{"compound": "LiTlSm2S4", "space_group": "Cmcm", "method": "r2SCAN+rVV10", "electron effective mass m* [m_e]": 0.66}